Computed values

## Ta3GaN (space group Cmcm, no. 63)
r2SCAN meta-GGA results
D_calc: 14.60 g cm⁻³
formation energy with respect to competing phases: 48 meV/atom
cohesion energy: 6.98 eV per atom
electronic density of states at the Fermi level N(EF): 0.38 per eV per atom

## MgCrP2O7 (space group C2, no. 5)
r2SCAN+U results
D_calc: 3.43 g cm⁻³
formation energy with respect to competing phases: 25 meV/atom

## BaSr4Ti5O15 (space group P4/mmm, no. 123)
HSE06 hybrid DFT results
D_calc: 5.37 g cm⁻³
formation energy with respect to competing phases: 3 meV/atom
experimental value: Ba0.2Sr0.8TiO3 (alloy, cubic perovskite, Pm-3m): density = 5.317 g/cm³ (ceramic, X-ray (theoretical) density from measured unit cell volume, X-ray diffraction)

## Ti8C4N (space group R-3m)
r2SCAN meta-GGA results
D_calc: 4.67 g cm⁻³
formation energy with respect to competing phases: 15 meV/atom
cohesion energy: 6.60 eV per atom
electronic density of states at the Fermi level N(EF): 0.39 per eV per atom

## Th2NiSi3 (space group P-6m2, no. 187)
r2SCAN meta-GGA results
D_calc: 8.47 g cm⁻³
formation energy with respect to competing phases: 67 meV/atom
cohesion energy: 5.90 eV per atom
electronic density of states at the Fermi level N(EF): 0.27 per eV per atom

## Sr2YAg5S6 (space group C2/m)
r2SCAN meta-GGA results
D_calc: 5.34 g cm⁻³
formation energy with respect to competing phases: -4 meV/atom
cohesion energy: 4.06 eV per atom

## Ag2ZrTe3 (space group C2/m, no. 12)
r2SCAN+rVV10 results
D_calc: 6.87 g cm⁻³
formation energy with respect to competing phases: 7 meV/atom
cohesion energy: 3.87 eV per atom

## CaMg2F6 (space group P-31m, no. 162)
r2SCAN meta-GGA results
D_calc: 3.00 g cm⁻³
formation energy with respect to competing phases: 25 meV/atom
cohesion energy: 5.14 eV per atom